Computed values

Formula, Space group, System, Method, Calculated E_LUMO − E_HOMO [eV]
In6P5As, P1, -, GGA-PBEsol, 0.120
Ge9Si, Cm, -, DFT-LDA, 0.179
GaAl4As3Sb2, Cm, "Sn-for-Sb substitution (Sn_Sb) (site 1 of 2), 1-in-6 replacement", optB88-vdW, 0.000
Ga6N5P, Cm, "C substituting for N (site 2 of 5), 10% C", GGA-PBEsol, 0.000
silicon carbide, C2/m, "neutral Si monovacancy (V_Si) (3-fold site), supercell size: 48 atoms", WC, 0.024
CdZrSb2, P3m1, -, GGA-PBE, 0.000
Mo2S3Se, P-3m1, "neutral Mo interstitial, 36-atom cell", rev-vdW-DF2, 0.000
NbP2, C2/m, "V substituting for Nb, 1 in 12", WC, 0.000
graphite (carbon), P63/mmc, "neutral H interstitial defect (H_i), supercell size: 36 atoms", SCC-DFTB+LJ (tight binding), 0.000
Cd2HgZnSe4, P1, "Ag-for-Hg substitution (Ag_Hg), 1-in-4 replacement", DFT-LDA, 0.000
Al3NP2, C222, -, GGA-PBEsol, 0.000
In2AlP2Sb, I-4m2, "Pb-for-In substitution (Pb_In), 1-in-10 replacement", BLYP, 0.000